Crystal & Symmetry & Method & Result \\
\hline
Al2 Sc4 Zr1 & R-3m & r²SCAN & 3d orbital population per Sc atom (occupied states) 1.8; band center ε_3d − E$_{F}$ of occupied Sc states -1.18 eV; 4d orbital population per Zr atom (occupied states) 3.2; band center ε_4d − E$_{F}$ of occupied Zr states -1.35 eV; 3p orbital population per Al atom (occupied states) 2.7; band center ε_3p − E$_{F}$ of occupied Al states -1.97 eV \\
Cs2LaInBr6 & P21/c & r2SCAN+rVV10 & 5p orbital population per Cs atom (occupied states) 6.0; Cs 5p-band center vs. VBM (occupied states) -7.71 eV; 5d orbital population per La atom (occupied states) 1.7; 4f orbital population per La atom (occupied states) 0.2; La 4f-band center vs. VBM (occupied states) -1.89 eV; 5s orbital population per In atom (occupied states) 1.9 \\
Cl2 Cr3 F6 K2 & P2$_{1}$/c & r2SCAN+U & 3p orbital population per K atom (occupied states) 6.0; K 3p-band center vs. VBM (occupied states) -13.67 eV; 3d orbital population per Cr atom (occupied states) 4.3; Cr 3d-band center vs. VBM (occupied states) -1.73 eV; 3p orbital population per Cl atom (occupied states) 5.7; Cl 3p-band center vs. VBM (occupied states) -3.23 eV \\
C$_{4}$H$_{6}$N$_{4}$ & C2/c & r2SCAN+rVV10 & 2p orbital population per C atom (occupied states) 2.4; C 2p-band center vs. VBM (occupied states) -5.74 eV; 1s orbital population per H atom (occupied states) 0.5; H 1s-band center vs. VBM (occupied states) -7.21 eV; 2p orbital population per N atom (occupied states) 3.7; N 2p-band center vs. VBM (occupied states) -5.07 eV \\
O6 Sc1 Sr2 Zr1 & P2$_{1}$/c & r²SCAN & 3d orbital population per Sc atom (occupied states) 1.2; band center ε_3d − E$_{F}$ of occupied Sc states -2.14 eV; 4d orbital population per Zr atom (occupied states) 1.8; band center ε_4d − E$_{F}$ of occupied Zr states -2.59 eV; 2p orbital population per O atom (occupied states) 5.0; band center ε_2p − E$_{F}$ of occupied O states -1.53 eV \\
Nb3 Pt1 Rh2 & P4/mmm & r²SCAN & 4d orbital population per Nb atom (occupied states) 4.2; band center ε_4d − E$_{F}$ of occupied Nb states -2.47 eV; 4d orbital population per Rh atom (occupied states) 8.2; band center ε_4d − E$_{F}$ of occupied Rh states -3.00 eV; 5d orbital population per Pt atom (occupied states) 8.8; band center ε_5d − E$_{F}$ of occupied Pt states -4.11 eV \\
Y2MgNi3Ge4 & P-4m2 & r²SCAN & 4d orbital population per Y atom (occupied states) 2.2; band center ε_4d − E$_{F}$ of occupied Y states -2.71 eV; 3d orbital population per Ni atom (occupied states) 8.9; band center ε_3d − E$_{F}$ of occupied Ni states -2.13 eV; 4s orbital population per Ge atom (occupied states) 1.4; band center ε_4s − E$_{F}$ of occupied Ge states -9.09 eV \\
Y4SeS3 & P63/mmc & r²SCAN & 4d orbital population per Y atom (occupied states) 2.2; 4p orbital population per Se atom (occupied states) 4.7; band center ε_4p − E$_{F}$ of occupied Se states -4.71 eV; 3p orbital population per S atom (occupied states) 4.6; band center ε_3p − E$_{F}$ of occupied S states -5.64 eV \\
Y2Pt3InSi4 & P-4m2 & r²SCAN & 5p orbital population per In atom (occupied states) 2.2; band center ε_5p − E$_{F}$ of occupied In states -5.01 eV; 3p orbital population per Si atom (occupied states) 2.9; band center ε_3p − E$_{F}$ of occupied Si states -4.31 eV \\
ordered YIn$_{0.25}$Al$_{0.75}$ & P4/mmm & r²SCAN & 4d orbital population per Y atom (occupied states) 2.2; band center ε_4d − E$_{F}$ of occupied Y states -2.14 eV; 5s orbital population per In atom (occupied states) 1.2; band center ε_5s − E$_{F}$ of occupied In states -5.95 eV; 5p orbital population per In atom (occupied states) 2.2; band center ε_5p − E$_{F}$ of occupied In states -2.30 eV \\
Ce1 Cu2 O2 Te2 Y1 & P4mm & r²SCAN & 5d orbital population per Ce atom (occupied states) 1.3; Ce 5d-band center vs. VBM (occupied states) -5.01 eV; 4f orbital population per Ce atom (occupied states) 1.2; Ce 4f-band center vs. VBM (occupied states) -0.47 eV; 4d orbital population per Y atom (occupied states) 1.3; Y 4d-band center vs. VBM (occupied states) -5.05 eV \\
Rh4 Sb3 Si1 & Pm & r²SCAN & 5p orbital population per Sb atom (occupied states) 3.1; band center ε_5p − E$_{F}$ of occupied Sb states -4.41 eV \\
La3Zn3Ge2 & Cmcm & r²SCAN & 5d orbital population per La atom (occupied states) 2.3; band center ε_5d − E$_{F}$ of occupied La states -1.74 eV; 4f orbital population per La atom (occupied states) 0.1; band center ε_4f − E$_{F}$ of occupied La states -1.43 eV; 3d orbital population per Zn atom (occupied states) 9.9; band center ε_3d − E$_{F}$ of occupied Zn states -7.23 eV \\
La2CoIr4P3 & P-4m2 & r²SCAN & 5d orbital population per Ir atom (occupied states) 7.9; band center ε_5d − E$_{F}$ of occupied Ir states -3.68 eV; 3p orbital population per P atom (occupied states) 3.5; band center ε_3p − E$_{F}$ of occupied P states -5.38 eV \\
Sr2AcPaP4 & P2/m & r2SCAN+rVV10 & 3p orbital population per P atom (occupied states) 4.1; P 3p-band center vs. VBM (occupied states) -1.55 eV \\
Co4 Ge4 Sc2 Zr1 & Immm & r²SCAN & 3d orbital population per Sc atom (occupied states) 2.0; band center ε_3d − E$_{F}$ of occupied Sc states -2.18 eV; 4d orbital population per Zr atom (occupied states) 3.1; band center ε_4d − E$_{F}$ of occupied Zr states -2.37 eV; 3d orbital population per Co atom (occupied states) 7.9; band center ε_3d − E$_{F}$ of occupied Co states -2.16 eV \\
RhPd2Cu5 & I4/mmm & r²SCAN & 4d orbital population per Rh atom (occupied states) 8.6; band center ε_4d − E$_{F}$ of occupied Rh states -2.14 eV; 4d orbital population per Pd atom (occupied states) 9.5; band center ε_4d − E$_{F}$ of occupied Pd states -2.58 eV; 3d orbital population per Cu atom (occupied states) 9.8; band center ε_3d − E$_{F}$ of occupied Cu states -2.32 eV \\
PbAl$_{2}$Si$_{2}$O$_{8}$ feldspar & - & r²SCAN & 6s orbital population per Pb atom (occupied states) 1.9; Pb 6s-band center vs. VBM (occupied states) -4.90 eV; 6p orbital population per Pb atom (occupied states) 0.7; Pb 6p-band center vs. VBM (occupied states) -2.66 eV; 3p orbital population per Al atom (occupied states) 0.7; Al 3p-band center vs. VBM (occupied states) -3.51 eV \\
Al3 Ge4 Ho2 & Cmce & r²SCAN & 4p orbital population per Ge atom (occupied states) 3.0; band center ε_4p − E$_{F}$ of occupied Ge states -3.60 eV \\
In1 La2 Pd2 & Immm & r²SCAN & 5s orbital population per In atom (occupied states) 1.2; band center ε_5s − E$_{F}$ of occupied In states -5.68 eV; 5p orbital population per In atom (occupied states) 2.2; band center ε_5p − E$_{F}$ of occupied In states -1.79 eV \\
C$_{5}$H$_{7}$N$_{3}$O$_{2}$S & P2$_{1}$/c & r2SCAN+rVV10 & 2p orbital population per C atom (occupied states) 2.4; C 2p-band center vs. VBM (occupied states) -6.09 eV; 1s orbital population per H atom (occupied states) 0.6; H 1s-band center vs. VBM (occupied states) -6.38 eV; 2p orbital population per O atom (occupied states) 4.7; O 2p-band center vs. VBM (occupied states) -4.50 eV \\
B6 Ba3 Ge2 O16 & P-1 & r²SCAN & 2p orbital population per B atom (occupied states) 1.1; B 2p-band center vs. VBM (occupied states) -5.28 eV; 2p orbital population per O atom (occupied states) 5.0; O 2p-band center vs. VBM (occupied states) -2.95 eV \\
F6 Ge2 Sr1 & C2/c & r²SCAN & 4s orbital population per Ge atom (occupied states) 1.6; Ge 4s-band center vs. VBM (occupied states) -3.69 eV; 4p orbital population per Ge atom (occupied states) 1.0; Ge 4p-band center vs. VBM (occupied states) -3.15 eV; 2p orbital population per F atom (occupied states) 5.6; F 2p-band center vs. VBM (occupied states) -3.88 eV \\
Ge4 La2 Mg1 Zn3 & P-4m2 & r²SCAN & 5d orbital population per La atom (occupied states) 2.2; band center ε_5d − E$_{F}$ of occupied La states -3.33 eV; 4f orbital population per La atom (occupied states) 0.2; band center ε_4f − E$_{F}$ of occupied La states -1.86 eV; 3d orbital population per Zn atom (occupied states) 9.9; band center ε_3d − E$_{F}$ of occupied Zn states -8.24 eV \\
Nb4 Sn2 V1 & R-3m & r²SCAN & 4d orbital population per Nb atom (occupied states) 4.3; band center ε_4d − E$_{F}$ of occupied Nb states -1.85 eV; 3d orbital population per V atom (occupied states) 3.9; band center ε_3d − E$_{F}$ of occupied V states -1.56 eV; 5s orbital population per Sn atom (occupied states) 1.3; band center ε_5s − E$_{F}$ of occupied Sn states -8.24 eV \\
Br8 Rb3 Sr1 Tl3 & R-3m & r2SCAN+rVV10 & 4p orbital population per Rb atom (occupied states) 6.0; Rb 4p-band center vs. VBM (occupied states) -9.46 eV; 6s orbital population per Tl atom (occupied states) 2.0; Tl 6s-band center vs. VBM (occupied states) -3.21 eV; 6p orbital population per Tl atom (occupied states) 0.8; 4p orbital population per Br atom (occupied states) 5.6 \\
Ga4 Pd2 Sr3 & C2/m & r²SCAN & 4d orbital population per Pd atom (occupied states) 9.5; band center ε_4d − E$_{F}$ of occupied Pd states -2.98 eV; 4s orbital population per Ga atom (occupied states) 1.3; band center ε_4s − E$_{F}$ of occupied Ga states -6.22 eV; 4p orbital population per Ga atom (occupied states) 2.5; band center ε_4p − E$_{F}$ of occupied Ga states -1.98 eV \\
Ba2Pt2GaSn3 & Cm & r²SCAN & 4p orbital population per Ga atom (occupied states) 2.4; band center ε_4p − E$_{F}$ of occupied Ga states -2.94 eV; 5s orbital population per Sn atom (occupied states) 1.5; band center ε_5s − E$_{F}$ of occupied Sn states -7.30 eV; 5p orbital population per Sn atom (occupied states) 3.0; band center ε_5p − E$_{F}$ of occupied Sn states -2.91 eV \\
O1 Sb1 Se2 Y1 & P4/nmm & r2SCAN+rVV10 & 4d orbital population per Y atom (occupied states) 1.3; band center ε_4d − E$_{F}$ of occupied Y states -4.20 eV; 5s orbital population per Sb atom (occupied states) 1.8; band center ε_5s − E$_{F}$ of occupied Sb states -9.30 eV; 5p orbital population per Sb atom (occupied states) 2.2; band center ε_5p − E$_{F}$ of occupied Sb states -4.20 eV \\
ordered Mg$_{4}$In$_{2.5}$Ga$_{0.5}$ & I-4 & r²SCAN & 5s orbital population per In atom (occupied states) 1.6; band center ε_5s − E$_{F}$ of occupied In states -5.46 eV; 5p orbital population per In atom (occupied states) 3.0; band center ε_5p − E$_{F}$ of occupied In states -2.59 eV; 4s orbital population per Ga atom (occupied states) 1.7; band center ε_4s − E$_{F}$ of occupied Ga states -5.83 eV \\
Ge4 Ti6 Y1 & R-3m & r²SCAN & 4p orbital population per Ge atom (occupied states) 3.2; band center ε_4p − E$_{F}$ of occupied Ge states -2.87 eV \\
O6 Ra3 Tl2 & I4/mmm & r²SCAN & 6s orbital population per Tl atom (occupied states) 0.8; band center ε_6s − E$_{F}$ of occupied Tl states -5.66 eV; 6p orbital population per Tl atom (occupied states) 0.9; band center ε_6p − E$_{F}$ of occupied Tl states -3.36 eV; 2p orbital population per O atom (occupied states) 5.2; band center ε_2p − E$_{F}$ of occupied O states -1.74 eV \\